Task: estimate the r²SCAN with HSE06 band edges result for Al on Ca's site in CaAl4S7 (Pmn21) (in the growth that favours it most).
Answer: formation energy for E_F in the middle of the band gap 0.83 eV

Q: What does r²SCAN+rVV10 with HSE06 band edges give for an arsenic atom occupying a tellurium lattice site in TiGeTe₆ (No. 12) (4i site at (0.35, 0, 0.98), under the growth conditions most favorable for the defect)?
A: The formation energy for E_F in the middle of the band gap is 0.19 eV.

Task: estimate the r²SCAN with HSE06 band edges result for a nitrogen atom occupying an arsenic lattice site in Ti₂RhIrAs₂ (No. 6) (Wyckoff position 1b at (0.12, 0.5, 0.88), most favourable chemical potential limit for the defect).
Answer: formation energy for E_F in the middle of the band gap 5.85 eV

Task: estimate the r²SCAN with HSE06 band edges result for the yttrium self-interstitial in Y₂O₂Te (No. 139) (growth conditions giving the lowest defect formation energy) (remark: further charges may be stable).
Answer: formation energy for E_F in the middle of the band gap 4.21 eV